Calculations on Mn3Si4 (I4/mmm) with GGA-PBEsol yield a density of states within about 0.2 eV of the Fermi level of 0.639 states/eV per atom, a shear modulus (Hill average) of 107.4 GPa, a Young's modulus (Hill average) of 278.6 GPa, an elastic constant C11 of 371.0 GPa, an elastic constant C12 of 161.1 GPa and an elastic constant C13 of 141.4 GPa.

Calculations on MoCu (P4/mmm) with GGA-PBEsol yield a density of states within about 0.2 eV of the Fermi level of 0.693 states/eV per atom and a mean Fermi velocity of 5.653 10⁵ m/s.

With GGA-PBEsol, we obtain for a (110) film of TaRh2Al (about 10 Å thick, with In for the outermost Al) (remark: doubtful) a density of states within about 0.2 eV of the Fermi level of 0.707 states/eV per atom.

Calculations on Ni5Mo(100) (Cmmm) (3.6 Å thick film) with vdW-DF-C09 yield a density of states within about 0.2 eV of the Fermi level of 1.519 states/eV per atom.

With GGA-PBEsol, we obtain for CoIr(10-11) (R-3m) (9.1 Å thick film) a density of states within about 0.2 eV of the Fermi level of 1.290 states/eV per atom, a spin polarisation near the Fermi level of -22.72 % and a largest spin moment on one atom of 1.725 μB.

With GGA-PBEsol, we obtain for the (001) surface of Rh2ZnIn5 (P42/m) (10.7 Å film) a density of states within about 0.2 eV of the Fermi level of 0.494 states/eV per atom.

Calculations on Sc4Pt3Ga (R-3m) with WC yield a density of states within about 0.2 eV of the Fermi level of 0.622 states/eV per atom.

With GGA-PBEsol, we obtain for the (11-20) surface of LaAuCu2 (R3m) (8.6 Å film) a density of states within about 0.2 eV of the Fermi level of 0.608 states/eV per atom.

With vdW-DF, we obtain for the (110) surface of CrFeCoGa (F-43m) (6.0 Å film) (remark: doubtful) a density of states within about 0.2 eV of the Fermi level of 1.129 states/eV per atom, a spin polarisation near the Fermi level of 15.68 % and a largest spin moment on one atom of 1.567 μB.

With optB88-vdW, we obtain for the (111) surface of L12 TiIr3 (Pm-3m) (11.1 Å film) a density of states within about 0.2 eV of the Fermi level of 1.031 states/eV per atom.

Calculations on HgCs2Br(001) (Cmcm) (5.2 Å thick film) with r²SCAN yield a density of states within about 0.2 eV of the Fermi level of 0.537 states/eV per atom.

With HSE, we obtain for AlCoIrMg(110) (F-43m) (8.4 Å thick film) a density of states within about 0.2 eV of the Fermi level of 0.261 states/eV per atom, a spin polarisation near the Fermi level of -16.60 % and a largest spin moment on one atom of 1.876 μB.

With GGA-PBEsol, we obtain for Y3Pt2Ni (P4/mmm) a density of states within about 0.2 eV of the Fermi level of 0.564 states/eV per atom.

Calculations on NiSi (Pmmn) with LDA yield a density of states within about 0.2 eV of the Fermi level of 0.275 states/eV per atom and a mean Fermi velocity of 5.894 10⁵ m/s.

With HSE, we obtain for a (110)-oriented film of In4MgSr5 (approximately 9 Å thick, with Hg on the outermost In sites) (remark: doubtful) a density of states within about 0.2 eV of the Fermi level of 0.591 states/eV per atom.

Calculations on ordered Sr0.5Ca2.5Mg2(110) (P4/mmm) (5.6 Å thick film) with GGA-PBEsol yield a density of states within about 0.2 eV of the Fermi level of 1.011 states/eV per atom.

With GGA-PBEsol, we obtain for a (110)-oriented film of MoWNb (~8 Å thick ({10-10} of the parent hexagonal lattice)) a density of states within about 0.2 eV of the Fermi level of 0.906 states/eV per atom.

Calculations on TiNi(100) (Pnma) (10.2 Å thick film) with r2SCAN+rVV10 yield a density of states within about 0.2 eV of the Fermi level of 0.903 states/eV per atom.

Calculations on NiDySb2 (P4/nmm) with GGA-PBEsol yield a density of states within about 0.2 eV of the Fermi level of 1.739 states/eV per atom, a spin polarisation near the Fermi level of -64.94 % and a largest spin moment on one atom of 4.682 μB.

Calculations on RhMoZr6(100) (I4/mmm) (7.0 Å thick film) with HSE yield a density of states within about 0.2 eV of the Fermi level of 0.603 states/eV per atom.

With r²SCAN, we obtain for Ga2V2Nb(001) (C2/m) (14.5 Å thick film) (remark: doubtful: the cells may be in different spin or electronic states, so their differences needn't come from the stated change) a density of states within about 0.2 eV of the Fermi level of 0.797 states/eV per atom.

With rVV10, we obtain for a sheet of MnCoSe2 (P-4m2) (2 layers) (remark: doubtful) a density of states within about 0.2 eV of the Fermi level of 0.920 states/eV per atom, a spin polarisation near the Fermi level of -10.65 % and a largest spin moment on one atom of 2.502 μB.

With HSE, we obtain for the (110) surface of TiPdNiSn (F-43m) (6.6 Å film) a density of states within about 0.2 eV of the Fermi level of 0.588 states/eV per atom.

With r2SCAN+SOC, we obtain for the (10-10) surface of Sc3Pt2Sn3 (P-62m) (6.4 Å film) a density of states within about 0.2 eV of the Fermi level of 0.576 states/eV per atom.

Calculations on the (100) surface of SrAuZn3 (I4mm) (6.4 Å film) with r2SCAN+SOC (remark: doubtful) yield a density of states within about 0.2 eV of the Fermi level of 0.489 states/eV per atom.

Calculations on AlB2-type titanium diboride with HSE yield a density of states within about 0.2 eV of the Fermi level of 0.116 states/eV per atom.

Calculations on CoNiAl3 (Imm2) with GGA-PBEsol yield a density of states within about 0.2 eV of the Fermi level of 0.603 states/eV per atom.

With GGA-PBEsol, we obtain for Mo4W3Ta (Immm) a density of states within about 0.2 eV of the Fermi level of 0.495 states/eV per atom, a shear modulus (Hill average) of 132.5 GPa, a Young's modulus (Hill average) of 344.4 GPa, a Poisson's ratio (Hill average) of 0.300, a longitudinal speed of sound in a polycrystal of 5.607 km/s and a transverse speed of sound in a polycrystal of 2.999 km/s.

Calculations on the (010) surface of CsRbO2Cl (Cm) (7.3 Å film) with GGA-PBEsol (remark: doubtful: the cells may differ in a second way, such as a distortion that only some of them made, so their differences needn't come from the stated change) yield a density of states within about 0.2 eV of the Fermi level of 1.107 states/eV per atom.

With GGA-PBEsol, we obtain for the (001) surface of Hf2VC3 (I4/mmm) (13.3 Å film) a density of states within about 0.2 eV of the Fermi level of 0.316 states/eV per atom.

Calculations on Hf2Ge(101) (I4/mcm) (4.1 Å thick film) with r²SCAN yield a density of states within about 0.2 eV of the Fermi level of 0.947 states/eV per atom.

Calculations on AlFe2Ti3 (P4/mmm) with HSE yield a density of states within about 0.2 eV of the Fermi level of 0.329 states/eV per atom.